First-principles data

Q: What does rVV10 give for C3 Ge2 (space group R3m) (on the lattice of Si2C3)?
A: The average nearest-neighbor distance ⟨d<sub>NN</sub>⟩ is 1.770 Å and the average Ge-site bond length (first coordination sphere) is 1.960 Å.

Task: estimate the PBE+D3(BJ) result for S1 Se1 Sn1 (space group C2/m) (+1% uniaxial strain along [010], other dimensions held).
Answer: average nearest-neighbor distance ⟨d<sub>NN</sub>⟩ 2.636 Å, shortest S–neighbor distance in the first coordination shell 2.595 Å and maximum first-shell S–neighbour separation r<sub>max</sub> 2.623 Å